Simulation summary

Co4SnSb12 in Im-3, no. 204, (110) slab, top layer Sb, then 2 Sb by r2SCAN meta-GGA => E_vac − EF 4.65 eV
BaLa4Cu4FeO13 in P4/m, no. 83, (110) slab, top layer BaFeO, then O by r2SCAN meta-GGA => E_vac − EF 2.04 eV
PuPd2Si2 in I4/mmm, no. 139, (001) slab, top layer Si, then 2 Pd by r2SCAN meta-GGA => E_vac − EF 4.60 eV
LaPdSnGe in Cmcm, no. 63, (131) slab, top layer Pd, then LaSn by r2SCAN meta-GGA => E_vac − EF 3.91 eV
YPt2Sn in P63/mmc, no. 194, (10-10) slab, top layer a half-occupied layer of Sn, then YPt2 by r2SCAN meta-GGA => E_vac − EF 4.07 eV
TmPdGa2 in Cmcm, no. 63, (110) slab, top layer Tm, then Pd by r2SCAN meta-GGA => E_vac − EF 3.12 eV
ZrPt in Cmcm, no. 63, (010) slab, top layer Zr, then Pt by r2SCAN meta-GGA => E_vac − EF 3.79 eV
HfP2 in Pnma, no. 62, (001) slab, top layer P, then P by r2SCAN meta-GGA => E_vac − EF 5.55 eV
Ru2FeSi in Fm-3m, (111) surface, ending in Ru over Fe by r2SCAN meta-GGA => E_vac − EF 4.00 eV
Mg4Ag2In5 in P2/m, (100) surface, ending in In over In and In by r2SCAN meta-GGA => E_vac − EF 4.10 eV
Li4P2O8·4H2O in P21/c, (001) surface, ending in H (out of OH) over O (out of OH), O, H, H, H, O, PO, LiO, O, 2 Li, O, LiO, PO, O, H, H, H, O, OH, OH and O by r2SCAN meta-GGA => E_vac − EF 6.58 eV
Ca12Zn5In in Immm, no. 71, (011) slab, top layer 2 Ca, then Zn by r2SCAN meta-GGA => E_vac − EF 2.63 eV